At the rev-vdW-DF2//r²SCAN+rVV10 level, the reaction [C4H10O3P]* + Mo(cht)(CO)3 → [C4H10O3P]Mo(cht)(CO)2* + CO (Mo(cht)(CO)3 = tricarbonyl(cycloheptatriene)molybdenum) at a full inhibitor layer of butylphosphonic acid (bound by BuPO3H2 → PC4H10O3* + ½ H2; 5.6 per nm²) on bare (100) face of TiN (1.78 nm² supercell) (remark: not checked against measurements; a structure isn't fully relaxed; from a constrained structure, not a true saddle) shows a ΔE‡ relative to the separated reactants of 9.36 eV and an activation energy from the adsorbed state of 9.74 eV.
At the r²SCAN+rVV10 level, coherently strained Pt on Al(100) (3 atomic layers thick) shows a workfunction of 5.86 eV, a closest film–substrate contact to Al, first film layer of 2.56 Å, a size of the outermost atomic layer's Hirshfeld spin moment, per atom of 0.37 μ_B and an εd − EF (top layer) of -2.17 eV.
According to r²SCAN+rVV10//rev-vdW-DF2, hydrogen loss from adsorbed SiH3 (SiH3* → SiH2* + H*) on the Ni/Si-terminated NiSi(010) slab with bulk axes b < a < c (remark: the same calculation in rev-vdW-DF2 missed its lab check; a pose with a barely broken bond is lower) has an activation energy (Ea) relative to the adsorbed reactant state of 0.38 eV.
According to ωB97M-V//ωB97X-D3(BJ), the gas-phase dissociative ionization e⁻ + AuMe(C2H4) → Au(C2H4) + CH3⁺ + 2 e⁻ (remark: not checked against measurements) has an Eth (thermochemical, 0 K) of 13.02 eV.
According to HSE06-D3//r²SCAN+rVV10, InEt3 adsorbed on bare amorphous InGaZnO4 (molecular adsorption, coverage 0.86 nm⁻²) (remark: not checked against measurements; one small patch, and a learned potential made the glass; at best metastable, as a reacted form is lower in r2SCAN+rVV10) has an adsorption energy E_ads (negative = exothermic) of -2.06 eV.
At the HSE06 hybrid DFT level, a hafnium interstitial (Hf_i) in monoclinic HfO2 (charge -1, spin 1/2, about C1 symmetry, nucleus: Hf with 6 O at 2.11 to 2.50 Å and 3 Hf at 2.61 to 2.84 Å, part of the defect and with the most spin) shows a net spin within the atom's Voronoi cell of 0.231 electrons, a s-projected spin magnetization within the atom's PAW sphere of 0.004 electrons, a net p-electron spin within the atom's projector augmented-wave sphere of 0.016 electrons and a d-orbital spin population in the atom's PAW sphere of 0.131 electrons.
At the binary-encounter-Bethe (BEB) theory on Hartree-Fock orbitals with an ωB97M-V threshold level, gaseous Rh(hfac)(cod) (name: (1,5-cyclooctadiene)(hexafluoroacetylacetonato)rhodium) (remark: not checked against measurements; Hartree-Fock's electronic state may differ from DFT's) shows a total ionization cross section at an incident electron energy of 50 eV of 33.3 Å², a total ionization cross section at an incident electron energy of 70 eV of 37.3 Å², a total ionization cross section at an incident electron energy of 100 eV of 38.1 Å², a total ionization cross section at an incident electron energy of 200 eV of 32.6 Å², a total ionization cross section at an incident electron energy of 500 eV of 20.3 Å² and a total ionization cross section at an incident electron energy of 1000 eV of 12.6 Å².
According to r²SCAN on r²SCAN+rVV10 geometries, a Si atom (in H5HfO3Si; bonded to 3 H and O) of the adsorbed product of the step Hf-O-H* + SiH3(NiPr2) → Hf-O-SiH3* + HNiPr2 (earlier: HfCl4 binds at O-H and loses Cl as HCl, then H2O replaces the grafted group's Cl with OH, releasing HCl (three times)) on hydroxylated α-cristobalite SiO2(101) (single silanols, 4.9 OH/nm²) (adsorption density 0.61 nm⁻²) (remark: the product may have lower forms) has a Bader effective charge of silicon in the ground state of 2.78 e, a Bader charge of Si with the core hole (hole charge included) of 2.20 e and a ΔN_Bader of the adsorbate (core-hole state minus ground state, overestimates charge transfer) of 0.10.
According to r²SCAN + Landauer transport, the bcc W(110) / Ir2Si-terminated MnP-type IrSi(101) junction (from bottom to top, 15:4 cell coincidence, strain no more than 2.4%, close-packed rows aligned) (remark: this method missed its lab check on sharp joins of pure metals; an idealized interface; may not be converged; a lower structure may exist) has an area-normalized resistance of 4.97 fΩ m², an average reflection probability R for electrons incident from the lower W side of 83.6 %, a mean electron reflection probability for incidence from the upper IrSi of 45.2 % and a Landauer–Büttiker conductance per unit area of 0.1296 ×10¹⁵ S/m².
At the r²SCAN-D4/SMD//B3LYP-D4 level, the reaction of H2O with Ge(OH)2(GeH3)2 in water to give GeH4 and Ge(OH)3(GeH3) (1 M undissociated species in pure water, implicit solvent only) (remark: checked against only a few measurements) shows a ΔG of reaction (25 °C) of -27.3 kJ mol⁻¹.
According to HSE06 hybrid DFT, the hydrogen-carbon pair (H_i–C_O) in m-ZrO2 (ground-state structure at each charge state q) (remark: its two charges lie on unlike sites or axes; not checked against measurements) has a (+1/-1) charge transition level above the VBM at -1.5% hydrostatic volume change of 2.998 eV, a (+1/-1) charge transition level above the VBM at +1.5% hydrostatic volume change of 2.917 eV, a thermodynamic transition level ε(+1/-1) relative to the valence band maximum under -2% biaxial strain in the (001) plane of 3.020 eV, a thermodynamic transition level ε(+1/-1) relative to the valence band maximum under +2% biaxial strain in the (001) plane of 2.940 eV, a (+1/-1) charge transition level above the VBM at -1% strain under uniaxial stress along [100] of 2.983 eV and a (+1/-1) charge transition level above the VBM at +1% strain under uniaxial stress along [100] of 2.920 eV.
At the r²SCAN+rVV10 level, the perovskite phase of BaTiO3 ((001)-oriented film under -1% biaxial strain, space group Cm) (remark: not checked against measurements; functionals give different space groups) shows a strain energy relative to the unstrained cell of 4.4 meV per formula unit and a ½(σ11 + σ22) in the film plane (positive when tensile) of -1.2 GPa.